Calculated properties

bare (110)-oriented tungsten surface, Hf atom (bonded to 4 Br, and to W of the surface) of intact adsorbed HfBr4, adsorption density 0.88 nm⁻²; r²SCAN+rVV10 (remark: at best metastable, as a reacted form is lower); minimum Hf–Br bond length 2.65 Å; Hf-Br bond length (max) 2.71 Å; Hf–W bond length to the surface 2.53 Å; z − z(top heavy atom of the adsorbate-free surface) 2.3 Å
O/TiN(111) (1 ML in bulk-continuation N sites, 1/3 of the O present as OH), Hf atom (bonded to 4 Br, and to O of the surface) of intact adsorbed HfBr4, adsorption density 1.08 nm⁻²; r²SCAN+rVV10 (remark: an idealized termination); minimum Hf–Br bond length 2.52 Å; Hf-Br bond length (max) 2.59 Å; Hf–O bond length to the surface 2.02 Å; z − z(top heavy atom of the adsorbate-free surface) 2.2 Å
hydroxylated α-Al₂O₃(0001) surface with 15.3 bridging OH groups per nm², Hf atom (bonded to 4 Br, and to 3 O of the surface) of intact adsorbed HfBr4, adsorption density 0.73 nm⁻²; r²SCAN+rVV10; minimum Hf–Br bond length 2.60 Å; Hf-Br bond length (max) 2.71 Å; shortest Hf–O bond length to the surface 2.21 Å; maximum bond length r_max(Hf–O_surf) 2.30 Å; z − z(top heavy atom of the adsorbate-free surface) 1.7 Å
(0001)-oriented β-Si₃N₄ with surface concentrations of 6.0 × 10¹⁴ NH₂/cm² and 6.0 × 10¹⁴ NH/cm², Hf atom (in Br3Hf; bonded to 3 Br, and to 4 N of the surface) of the adsorbed product of the step N-H* + HfBr4 → N-HfBr3* + HBr, adsorption density 0.67 nm⁻²; r²SCAN+rVV10 (remark: the product may have lower forms); minimum Hf–Br bond length 2.63 Å; Hf-Br bond length (max) 2.75 Å; shortest Hf–N bond length to the surface 2.09 Å; maximum bond length r_max(Hf–N_surf) 2.54 Å; z − z(top heavy atom of the adsorbate-free surface) 0.6 Å